[TM] ordered Mo0.5W0.5Si2 [#129], biaxial ε_∥ = -1%, (001) plane: volume = 13.1 Å^3/atom
[r2SCAN] In5AlP4Sb2 [#156], lattice parameters set to In5AlAs4Sb2 values: C44 = 25.24 GPa, ν (Hill average) = 0.234, v_L (polycrystal) = 4.213 km/s, isotropic aggregate V_S = 2.484 km/s, θ_D from the mean sound velocity = 264.7 K
[TM] intermetallic LaFe4Al8 [#139], biaxially strained by -2.25% in the (001) plane, cell otherwise fixed: near-Fermi-level density of states (DOS, window half-width ≈ 0.4 eV) = 0.566 states/eV per atom, spin polarization ratio near the Fermi energy = -32.67 %, largest atomic spin magnetic moment = 1.498 μ_B
[LDA] intermetallic Nb7Mo [#139]: near-Fermi-level density of states (DOS, window half-width ≈ 0.2 eV) = 1.231 states/eV per atom